DFT results

monoclinic HfY5As6 in #12 by r2SCAN → Bader volume averaged over Y sites 15.4 Å3, Bader volume averaged over Hf sites 14.9 Å3, Bader volume averaged over As sites 31.9 Å3
hexagonal Sn2PtLa6 in #189 by r2SCAN → average net Bader charge per La atom 1.02 e, average net Bader charge per Pt atom -2.31 e, average net Bader charge per Sn atom -1.89 e
orthorhombic ZnRu6V5 in #65 by r2SCAN → magnetisation μ0M 0.16 T, spin polarisation at the Fermi level 59 %
cubic PdNi2Se4 in #227 by r2SCAN → Ni 3d PDOS at EF (states/eV/Ni atom) 0.45, Pd 4d PDOS at EF (states/eV/Pd atom) 0.40, Se 4p PDOS at EF (states/eV/Se atom) 0.40